Relaxed structures from a DFT study of Al on Ga's site near the interface of Al2O3 on GaN(0001)

They can include metastable forms and reference structures, such as a clean host or a free molecule. Learned potentials proposed many of the starting structures, and made any amorphous part.

A periodic cell (Al105Ga149H8N150O158), relaxed in HSE06:
570
Lattice="11.037 11.47 0 -11.92 11.47 0 -0.3313 -0.3754 23.6772" pbc="T T T"
N -3.616 5.501 0.046
N 0.793 10.09 0.04
N -4.059 16.97 0.045
N 0.352 21.56 0.04
N 2.524 4.008 0.082
N -0.523 4.788 0.13
N -3.179 13.929 0.118
N 8.3 13.929 0.118
N 2.084 15.477 0.08
N -0.965 16.257 0.127
N 0.336 1.69 0.198
N 4.746 6.269 0.174
N -4.515 8.557 0.156
N 6.961 8.557 0.154
N -7.574 9.367 0.189
N 3.903 9.367 0.191
N -5.381 11.645 0.238
N 6.097 11.645 0.238
N -0.105 13.158 0.2
N 4.306 17.739 0.173
N 1.683 7.065 0.258
N -1.433 7.834 0.292
N -2.322 10.891 0.285
N 9.155 10.891 0.282
N 1.242 18.535 0.258
N -1.875 19.304 0.292
Ga -8.934 10.63 0.744
Ga 2.543 10.629 0.747
Ga -6.761 12.956 0.676
Ga 4.717 12.956 0.677
Ga -9.762 13.667 0.705
Ga 1.717 13.667 0.705
Ga -4.566 15.211 0.676
Ga 6.913 15.211 0.676
Ga -1.003 3.012 0.775
Ga 1.225 5.247 0.807
Ga -1.901 6.008 0.806
Ga -4.923 6.753 0.774
Ga 3.478 7.576 0.825
Ga 0.341 8.359 0.835
Ga -5.811 9.83 0.829
Ga 5.667 9.83 0.829
Ga -0.512 11.338 0.804
Ga -1.444 14.481 0.775
Ga -7.61 15.942 0.753
Ga 3.869 15.942 0.753
Ga 0.783 16.715 0.804
Ga -2.344 17.475 0.803
Ga -5.365 18.223 0.774
Ga 3.039 19.046 0.821
Ga -0.1 19.829 0.835
Ga -0.954 22.809 0.8
Ga -2.792 9.085 0.887
Ga 8.684 9.086 0.884
Ga -3.619 12.202 0.854
Ga 7.859 12.203 0.854
N 2.112 2.207 2.676
N -0.976 2.977 2.725
N 4.306 4.494 2.716
N -4.948 6.791 2.733
N 6.529 6.79 2.734
N -8.938 10.626 2.709
N 2.537 10.624 2.713
N -0.523 11.374 2.747
N 10.954 11.378 2.742
N -6.735 12.916 2.666
N 4.742 12.916 2.667
N 1.671 13.675 2.676
N -1.417 14.445 2.725
N -4.524 15.202 2.677
N 6.954 15.203 2.677
N 3.865 15.964 2.715
N 0.786 16.736 2.746
N 1.228 5.27 2.75
N -1.865 6.022 2.758
N 3.433 7.566 2.762
N 0.354 8.334 2.767
N -2.752 9.092 2.812
N 8.723 9.094 2.807
N -5.829 9.857 2.765
N 5.647 9.858 2.765
N -3.631 12.164 2.78
N 7.847 12.165 2.78
N -2.308 17.488 2.754
N 2.995 19.037 2.758
N -0.088 19.804 2.77
Ga -8.488 12.41 3.344
Ga 2.99 12.408 3.345
Ga -6.28 14.689 3.333
Ga 5.198 14.689 3.334
Ga 0.354 1.701 3.361
Ga 2.548 3.981 3.363
Ga -0.536 4.753 3.389
Ga -3.637 5.503 3.361
Ga 4.761 6.277 3.36
Ga 1.669 7.051 3.405
Ga -1.415 7.808 3.4
Ga -4.52 8.571 3.406
Ga 6.956 8.571 3.406
Ga -7.609 9.361 3.373
Ga 3.869 9.361 3.374
Ga 0.795 10.11 3.413
Ga -2.299 10.886 3.401
Ga 9.18 10.887 3.4
Ga -5.412 11.659 3.369
Ga 6.066 11.659 3.369
Ga -0.087 13.169 3.362
Ga -3.193 13.958 3.372
Ga 8.285 13.958 3.372
Ga 2.107 15.449 3.362
Ga -0.978 16.222 3.389
Ga -4.08 16.972 3.361
Ga 4.321 17.746 3.359
Ga 1.231 18.517 3.395
Ga -1.862 19.276 3.391
Ga 0.355 21.585 3.403
N 0.348 1.694 5.318
N 2.537 3.992 5.322
N -0.535 4.75 5.341
N -3.624 5.522 5.313
N 4.752 6.294 5.313
N -4.504 8.588 5.348
N 6.966 8.589 5.348
N -7.609 9.358 5.324
N 3.867 9.358 5.324
N -2.293 10.882 5.347
N 9.186 10.882 5.347
N -5.401 11.653 5.317
N 6.077 11.653 5.317
N -8.496 12.41 5.304
N 2.979 12.401 5.304
N -0.092 13.156 5.319
N -3.179 13.941 5.327
N 8.299 13.942 5.327
N -6.278 14.697 5.295
N 5.202 14.695 5.295
N 2.099 15.453 5.321
N -0.977 16.217 5.342
N -4.073 16.989 5.313
N 4.319 17.761 5.313
N 1.224 18.512 5.343
N -1.857 19.278 5.341
N 0.344 21.577 5.346
N 1.632 7.075 5.358
N -1.372 7.821 5.356
N 0.774 10.062 5.362
Ga 4.314 4.502 5.927
Ga -6.734 12.919 5.948
Ga 4.743 12.917 5.948
Ga 3.874 15.97 5.926
Ga -0.086 -0.083 5.993
Ga 2.103 2.206 5.975
Ga -0.969 2.965 5.978
Ga -4.07 3.741 5.951
Ga 1.222 5.272 5.987
Ga -1.86 6.033 5.964
Ga -4.946 6.796 5.95
Ga 6.527 6.797 5.95
Ga -8.045 7.568 5.952
Ga 3.422 7.571 5.952
Al 0.345 8.321 5.981
Ga -2.722 9.09 5.973
Ga 8.746 9.092 5.974
Ga -5.84 9.87 5.958
Ga 5.634 9.871 5.958
Ga -8.932 10.631 5.975
Ga 2.538 10.622 5.974
Ga -0.525 11.376 5.992
Ga -3.63 12.152 5.961
Ga 7.847 12.153 5.961
Ga 1.663 13.67 5.975
Ga -1.409 14.43 5.979
Ga -4.514 15.209 5.951
Ga 0.784 16.73 5.988
Ga -2.31 17.493 5.966
Ga -0.096 19.792 5.987
N 2.097 2.202 7.935
N -0.959 2.953 7.939
N -4.065 3.742 7.899
N 4.312 4.513 7.87
N -1.87 6.022 7.914
N -4.938 6.815 7.894
N 6.54 6.815 7.894
N -8.052 7.575 7.901
N 3.426 7.575 7.9
N 0.348 8.314 7.886
N -2.713 9.092 7.922
N -5.846 9.882 7.904
N 5.633 9.883 7.905
N -8.945 10.631 7.923
N 2.533 10.63 7.922
N -11.993 11.376 7.949
N -0.515 11.375 7.947
N -3.627 12.141 7.913
N 7.852 12.141 7.914
N -6.745 12.922 7.895
N 4.733 12.922 7.895
N 1.655 13.671 7.935
N -1.4 14.422 7.939
N -4.506 15.211 7.9
N 3.871 15.983 7.87
N -2.312 17.492 7.916
N -0.094 19.784 7.941
N -3.154 20.562 7.924
N 1.217 5.262 7.958
N 0.776 16.731 7.959
Ga -2.741 2.455 8.536
Ga 2.571 3.981 8.541
Ga -6.71 6.301 8.488
Ga 4.768 6.301 8.488
Ga -4.499 8.617 8.512
Ga 6.978 8.618 8.513
Ga -7.614 9.365 8.538
Ga 3.864 9.365 8.537
Ga -3.182 13.925 8.537
Ga -6.286 14.706 8.502
Ga 5.193 14.706 8.502
Ga 2.129 15.449 8.542
Ga 0.35 1.671 8.628
Ga -0.574 4.749 8.575
Ga -3.634 5.53 8.554
Ga 1.671 7.062 8.562
Ga -1.404 7.791 8.57
Ga -10.687 10.085 8.612
Ga 0.789 10.076 8.6
Ga -2.284 10.881 8.573
Ga 9.195 10.881 8.576
Ga -5.408 11.674 8.552
Ga 6.071 11.674 8.552
Ga -8.497 12.404 8.582
Ga 2.981 12.402 8.581
Ga -0.092 13.139 8.627
Ga -1.015 16.219 8.577
Ga -4.077 16.999 8.555
Ga 1.236 18.527 8.574
Ga -1.854 19.259 8.583
N -6.695 6.321 10.411
N 4.783 6.321 10.411
N -4.487 8.669 10.443
N 6.99 8.67 10.444
N -6.288 14.728 10.428
N 5.19 14.728 10.428
N -2.737 2.461 10.472
N 2.6 3.98 10.503
N -0.602 4.747 10.55
N -3.663 5.536 10.516
N 1.697 7.033 10.548
N -1.403 7.756 10.527
N -7.625 9.378 10.478
N 3.854 9.378 10.476
N -2.259 10.888 10.52
N 9.22 10.888 10.523
N -5.431 11.72 10.499
N 6.047 11.721 10.5
N -8.521 12.4 10.538
N 2.957 12.399 10.537
N -3.179 13.929 10.473
N 2.159 15.449 10.504
N -4.106 17.006 10.518
N -1.849 19.225 10.537
N 0.346 1.639 10.626
N -10.674 10.02 10.577
N 0.804 10.017 10.567
N -0.095 13.108 10.625
N -1.044 16.216 10.552
N 1.258 18.501 10.559
Ga -4.087 3.722 11.047
Ga 1.223 5.221 10.999
Ga -4.528 15.191 11.048
Ga 0.782 16.688 11.004
Ga -1.004 2.933 11.139
Ga 4.377 4.559 11.07
Ga -4.964 6.874 11.065
Ga 6.513 6.874 11.066
Ga -7.986 7.589 11.081
Ga 3.49 7.589 11.077
Ga -2.701 9.11 11.082
Ga 8.775 9.112 11.088
Ga -5.845 9.925 11.057
Ga 5.632 9.925 11.058
Ga -1.446 14.401 11.14
Ga 3.936 16.028 11.07
Ga 2.124 2.219 11.203
Ga 0.341 8.238 11.247
Ga -8.938 10.617 11.207
Ga 2.539 10.615 11.203
Ga -3.637 12.145 11.163
Ga 7.841 12.147 11.164
Ga -6.77 12.994 11.162
Ga 4.707 12.994 11.163
Ga 1.682 13.687 11.202
Ga -1.943 6.025 11.264
Ga -11.986 11.272 11.294
Ga -0.507 11.27 11.288
Ga -2.386 17.493 11.27
Ga -0.101 19.708 11.251
H -3.597 12.107 12.703
H 7.884 12.119 12.704
O 1.093 5.037 12.831
O -4.887 7.393 12.828
O 6.59 7.395 12.829
O 0.651 16.504 12.835
O -7.59 7.511 12.882
O 3.886 7.51 12.879
O -2.395 8.964 12.913
O -6.144 9.997 12.873
O 5.332 9.998 12.873
O -7.115 13.405 12.934
O 4.358 13.406 12.936
O -4.605 14.846 12.871
O 6.872 14.844 12.87
O -7.161 16.245 12.92
O 4.318 16.245 12.92
O -2.838 20.436 12.918
O 1.839 2.467 13.044
O 1.397 13.934 13.042
O -1.086 3.01 13.076
O -2.441 6.141 13.128
O -0.24 10.71 13.086
O -8.918 10.841 13.095
O 2.558 10.84 13.091
O -1.528 14.479 13.078
O -2.885 17.611 13.132
O -0.682 22.181 13.092
O 0.23 7.857 13.158
O -0.213 19.326 13.162
Al -3.33 7.679 13.656
Al -6.321 14.775 13.742
Al 5.158 14.775 13.742
Al -3.773 19.149 13.659
Al 0.506 3.596 13.785
Al -6.177 8.385 13.801
Al 5.299 8.387 13.801
Al 0.066 15.063 13.787
Al -2.758 2.905 13.882
Al 4.031 6.078 13.911
Al 0.836 6.382 13.936
Al -7.308 10.892 13.936
Al 4.166 10.895 13.936
Al -3.2 14.378 13.883
Al 3.591 17.548 13.912
Al 0.395 17.85 13.939
Al -0.903 9.209 14.061
Al -1.345 20.679 14.064
Al -10.347 11.14 14.309
Al 1.131 11.139 14.305
Al -9.089 13.874 14.534
Al 2.394 13.871 14.529
O -3.268 12.805 14.747
O 8.212 12.804 14.749
O -0.291 5.239 14.825
O 2.43 6.202 14.754
O -4.505 8.624 14.846
O 6.972 8.624 14.848
O -0.732 16.709 14.828
O 1.99 17.672 14.755
Al -2.142 5.742 14.909
Al -2.584 17.213 14.912
O -7.219 9.422 14.972
O 4.255 9.423 14.971
O -6.392 11.942 15.009
O 5.088 11.942 15.009
O -7.802 15.052 15.003
O 3.678 15.052 15.003
O -6.39 6.867 15.053
O 5.086 6.869 15.052
O -1.836 7.627 15.1
O -2.279 19.097 15.103
O 0.417 0.786 15.175
O -2.508 4.025 15.175
O 0.709 9.628 15.232
O -2.032 10.252 15.207
O 9.447 10.251 15.211
O -8.883 12.223 15.226
O 2.599 12.22 15.221
O -0.025 12.255 15.172
O -5.266 14.449 15.222
O 6.213 14.449 15.221
O -2.95 15.496 15.178
O 0.268 21.098 15.236
O 1.345 3.149 15.357
Al -1.776 11.978 15.363
Al 9.703 11.976 15.366
O 0.908 14.616 15.356
Al -4.9 12.645 15.583
Al 6.58 12.644 15.584
O -3.951 5.946 15.662
O -4.394 17.416 15.664
Al -3.509 9.64 15.931
Al 7.969 9.64 15.933
Al -4.974 7.328 16.118
Al 6.502 7.328 16.118
Al -4.016 4.224 16.286
Al -4.458 15.694 16.288
Al 2.423 6.491 16.504
O -4.219 11.093 16.544
O 7.259 11.094 16.546
Al -7.423 12.312 16.498
Al 4.057 12.311 16.497
Al 1.982 17.961 16.505
Al 0.622 1.975 16.636
Al -0.161 5.066 16.627
Al 0.182 13.446 16.634
Al -0.602 16.539 16.63
Al -7.407 9.158 16.659
Al 4.069 9.158 16.659
Al -7.575 15.426 16.73
Al 3.903 15.425 16.73
O -1.152 1.448 16.836
O -8.892 8.217 16.841
O 2.585 8.217 16.839
O -1.593 12.921 16.832
O 0.749 6.496 16.892
Al 0.973 9.095 16.886
O 0.308 17.97 16.892
Al 0.532 20.562 16.889
O -1.748 5.826 16.958
Al -1.862 7.609 17.019
O -2.19 17.297 16.96
Al -2.305 19.08 17.021
O -3.508 8.28 17.076
O 7.969 8.28 17.079
O -5.77 12.902 17.198
O 5.708 12.902 17.199
O -6.15 8.055 17.349
O 5.325 8.055 17.348
O -8.103 13.835 17.294
O 3.376 13.833 17.293
O 3.231 5.215 17.412
O -0.713 8.899 17.436
O -5.999 15.985 17.373
O 5.48 15.985 17.372
O 2.79 16.684 17.412
O -1.155 20.369 17.439
O -0.01 3.559 17.509
O -7.503 10.753 17.459
O 3.975 10.753 17.458
O -0.448 15.03 17.508
O -2.972 3.821 17.77
O -3.413 15.291 17.771
Al -1.919 2.459 18.025
Al -2.36 13.929 18.024
Al -4.771 11.829 18.066
Al 6.707 11.83 18.067
O -10.421 12.866 18.123
O 1.057 12.866 18.121
O -9.931 9.852 18.474
O 1.547 9.853 18.473
Al -2.417 5.358 18.696
O -3.424 12.65 18.748
O 8.054 12.652 18.75
Al -2.859 16.828 18.698
O -1.784 7.217 18.999
Al -8.618 13.796 18.982
Al 2.862 13.795 18.982
O -2.226 18.687 19.001
Al -6.411 7.683 19.064
Al 5.066 7.683 19.064
Al -1.208 9.308 19.117
Al -1.649 20.778 19.119
O -5.573 10.796 19.247
O 5.905 10.796 19.247
Al -10.392 11.449 19.206
Al 1.086 11.45 19.206
Al -6.03 16.111 19.199
Al 5.45 16.111 19.198
O -0.636 11.024 19.314
O -1.077 22.494 19.316
Al 0.307 3.471 19.384
O 2.133 3.68 19.355
O -0.773 4.961 19.45
Al 2.927 5.324 19.376
O -6.831 6.016 19.419
O 4.646 6.016 19.419
O -7.738 8.816 19.424
O 3.739 8.816 19.423
O -2.798 10.12 19.369
O 8.681 10.12 19.37
Al -7.392 10.654 19.356
Al 4.086 10.654 19.356
Al -0.134 14.94 19.383
O 1.693 15.149 19.356
O -1.214 16.431 19.45
Al 2.486 16.793 19.376
O -0.922 2.202 19.503
O 1.669 6.646 19.461
O -1.363 13.671 19.501
O 1.229 18.115 19.461
O -8.531 12.074 19.6
O 2.947 12.074 19.6
O -3.944 5.202 19.708
Al 1.935 8.449 19.652
Al -2.064 11.975 19.683
Al 9.415 11.975 19.683
O -7.114 14.75 19.68
O 4.365 14.75 19.679
O -4.386 16.672 19.709
Al 1.495 19.919 19.653
Al -0.202 6.667 19.816
Al -0.644 18.137 19.816
O -4.991 8.105 19.945
O 6.486 8.104 19.945
Al -4.37 9.693 19.874
Al 7.108 9.692 19.873
O 0.106 8.502 20.082
O -0.334 19.972 20.083
O -10.342 11.189 21.138
O 1.136 11.19 21.138
O 0.534 3.629 21.313
O 3.046 5.137 21.305
O -7.507 10.623 21.323
O 3.971 10.622 21.324
O 0.093 15.099 21.312
O 2.606 16.606 21.304
O -2.606 12.102 21.415
O 8.872 12.103 21.415
O -5.189 13.574 21.355
O 6.29 13.574 21.355
O -9.444 8.653 21.471
O 2.033 8.654 21.471
O 5.363 16.25 21.539
O -6.117 16.251 21.539
O -2.516 3.86 21.592
O -0.703 6.319 21.557
O -4.239 9.759 21.642
O 7.239 9.759 21.641
O -8.519 13.756 21.551
O 2.961 13.755 21.551
Al -6.683 14.421 21.564
Al 4.797 14.42 21.563
O -2.959 15.33 21.591
O -1.145 17.788 21.557
Al -3.878 5.132 21.655
O -3.463 6.923 21.73
O -6.653 7.645 21.75
O 4.823 7.645 21.75
O -1.452 9.264 21.748
Al -8.76 11.927 21.677
Al 2.719 11.926 21.678
Al -4.32 16.602 21.655
O -3.905 18.393 21.73
O -1.894 20.733 21.747
Al 0.473 9.595 21.769
Al 0.032 21.065 21.768
Al 2.233 3.646 21.867
Al -0.872 4.522 21.922
Al -4.851 8.071 21.895
Al 6.626 8.071 21.894
Al -3.576 13.609 21.909
Al 7.903 13.609 21.909
Al 1.793 15.115 21.865
Al -1.314 15.991 21.92
Al 4.475 5.899 21.99
Al -7.82 9.007 22.01
Al 3.657 9.006 22.012
Al 4.035 17.369 21.989
Al -1.854 7.527 22.145
Al -2.715 10.478 22.143
Al 8.763 10.478 22.141
Al -2.296 18.996 22.144
H -0.017 1.295 22.857
H 1.349 6.715 22.917
H -5.676 11.238 22.897
H 5.802 11.238 22.897
H -0.459 12.761 22.859
H 0.907 18.186 22.917
N -8.828 11.985 23.654
N 2.65 11.983 23.655
N -6.663 14.339 23.657
N 4.817 14.339 23.657
